First-principles data

At the rev-vdW-DF2 level, the (11-20) surface of Al3InAsSb3 (R3m) (8.7 Å film) shows an ionization potential (IP) of 4.75 eV.